At the r²SCAN ΔSCF on r²SCAN+rVV10 geometries level, a surface Al atom (bonded to 4 O, and to O of the adsorbate; 1.7 Å below the adsorbate-free surface's top heavy atom) beside intact adsorbed Hf(OtBu)4 on OH-terminated amorphous Al2O3 (7.2 OH nm⁻²) (surface coverage 0.45 nm⁻²) (remark: its lab check passed, but had no case like this; one small patch, and a learned potential made the glass; the surface is metastable, as it has a lower form; partly dissociated, with a bond stretched by over 18%; its calibration, in a metal, may not carry over; a bond of the surface opens) shows a binding energy Eb of the aluminum 2p3/2 level with respect to the vacuum level of the surface without adsorbates (calibrated to one measured line) of 79.60 eV.